DFT results

Q: What does DFT (PBE) give for the (001) surface of CsI (caesium iodide) (space group #225) (15.3 Å film) (remark: doubtful: it includes the strain energy of another functional's geometry)?
A: The γ_surf is 0.06 J/m2.

Q: What does DFT (r2SCAN) give for SrPtAs (11-20) (space group #194) (8.6 Å film) (remark: doubtful: it includes the strain energy of another functional's geometry)?
A: The γ_surf is 0.97 J/m2.

Q: What does PBEsol+D3(BJ) give for KCuS2 (100) (space group #63) (5.4 Å film) (remark: doubtful: it includes the strain energy of another functional's geometry)?
A: The γ_surf is 0.38 J/m2.

Q: What does DFT (r2SCAN) give for In2Ga3As5 (11-20) (space group #160) (8.3 Å film) (remark: doubtful: it includes the strain energy of another functional's geometry)?
A: The γ_surf is 0.58 J/m2.

Q: What does MEAM (force field) give for Pt2Mo-type VNi2 (100) (space group #71) (7.5 Å film)?
A: The γ_surf is 2.41 J/m2.

Task: estimate the DFT (PBEsol) result for Pb3Sn2S5 (010) (space group #12) (6.3 Å film) (remark: doubtful: it includes the strain energy of another functional's geometry).
Answer: γ_surf 0.58 J/m2

Task: estimate the DFT (LDA) result for the (11-20) surface of Hg2AsI (space group R3m) (8.9 Å film).
Answer: γ_surf 0.18 J/m2

In experiments on MgO (Fm-3m), the mean surface energy is 1 J/m² (298 K).
Task: estimate the LAK result for rock-salt magnesium monoxide (110) (7.4 Å film) (remark: doubtful: it includes the strain energy of another functional's geometry).
Answer: γ_surf 2.49 J/m2

Q: What does RPBE give for Al2PAs (11-20) (space group #160) (15.8 Å film) (remark: doubtful: it includes the strain energy of another functional's geometry)?
A: The γ_surf is 0.67 J/m2.

Q: What does PET-OMAD-S (machine-learned potential) give for the (101) surface of Ta2Si (ditantalum silicide) (space group #140) (3.9 Å film)?
A: The γ_surf is 2.64 J/m2.

Task: estimate the MACE-MPA-0 (machine-learned potential) result for the (11-20) surface of CuPt-ordered GaAlAs2 (space group R3m) (6.0 Å film).
Answer: γ_surf 0.62 J/m2

Q: What does PET-OMAD-S (machine-learned potential) give for FeTeSe (100) (space group #31) (7.5 Å film)?
A: The γ_surf is 1.08 J/m2.